Simulation summary

DFT (r2SCAN) run on VCr2 (space group C2/m, no. 12) finished: E_f = 0.10 eV/atom
PET-OMat-S (machine-learned potential) run on TlCu3SeS (space group C2/m) finished: E_f = -0.21 eV/atom
PET-OMat-S+D3(BJ) (machine-learned potential) run on Ag2HfI6 (space group R-3) finished: E_f = -0.86 eV/atom
r2SCAN+rVV10 run on Zr3SeTe5 (space group P3m1) (remark: doubtful: it includes the strain energy of another functional's geometry) finished: E_f = -1.14 eV/atom
DFT (r2SCAN) run on BaSrZnTeO6 (space group Cm) finished: E_f = -2.21 eV/atom
DFT (r2SCAN) run on SrMgZn2F8 (space group Cmmm, no. 65) finished: E_f = -3.24 eV/atom
SevenNet-l3i5 (machine-learned potential) run on ZrTa3Si4Te4 (space group I4mm) (remark: doubtful: it includes the strain energy of another functional's geometry) finished: E_f = -0.52 eV/atom
hybrid DFT (HSE06) run on Ta2MoN3 (space group P-62c, no. 190) finished: E_f = -0.88 eV/atom
DFT (r2SCAN) run on Ag4RhNi (space group I422, no. 97) finished: E_f = 0.29 eV/atom
r2SCAN+SOC run on ordered Ta0.75Nb0.25As (space group C2, no. 5) finished: E_f = -0.68 eV/atom
rVV10 run on TiMn2S6 (space group P-3m1, no. 164) finished: E_f = -0.95 eV/atom
PET-OMAD-S (machine-learned potential) run on B4PAsSb2 (space group R3m, no. 160) finished: E_f = 0.17 eV/atom
DFT (r2SCAN) run on CaAu2In2 (space group I4/mmm, no. 139) finished: E_f = -0.56 eV/atom
DFT-LDA run on InAlBSb3 (space group Pmn21, no. 31) finished: E_f = 0.17 eV/atom
DFT (PBEsol) run on Mg4PdAg2 (space group R-3m, no. 166) finished: E_f = -0.31 eV/atom
MS1 run on Ta2CO (space group P3m1, no. 156) finished: E_f = -0.72 eV/atom
DFT (r2SCAN) run on LaRh2B2O (space group I4/mmm, no. 139) finished: E_f = -1.29 eV/atom
DFT (r2SCAN) run on Cu2ZnHfS4 (space group I-42m, no. 121) finished: E_f = -0.96 eV/atom
vdW-DF2 run on TiPtO4 (space group I41md) (remark: doubtful: it includes the strain energy of another functional's geometry) finished: E_f = -2.05 eV/atom
DFT (r2SCAN) run on ZrAuAg2 (space group Pmm2, no. 25) finished: E_f = -0.19 eV/atom
DFT-LDA run on Al4AsTe3 (space group I4/mmm) finished: E_f = -0.24 eV/atom
PET-OMAD-S (machine-learned potential) run on Ag2HgSiS2Te2 (space group Fmm2, no. 42) finished: E_f = -0.18 eV/atom
DFT (r2SCAN) run on NbNO (space group I41md, no. 109) finished: E_f = -1.90 eV/atom
hybrid DFT (HSE06) run on AlGa4P4Sb (space group R3m, no. 160) (remark: doubtful: it includes the strain energy of another functional's geometry) finished: E_f = -0.44 eV/atom